Simulation summary

Calculations on Mn2 Nb1 O12 V3 in No. 12 with r2SCAN+U yield a DOS effective mass m_d* of the conduction band of 2.8 m_0, an effective DOS N_c (T = 300 K) of 1.2e+20 cm⁻³, an energy separation to the next conduction band of the same spin of 0.02 eV, an energy of the opposite-spin conduction band minimum above the CBM of 0.23 eV, an effective mass of holes of 1.4 m_0 and a m_dh* of 1.2 m_0.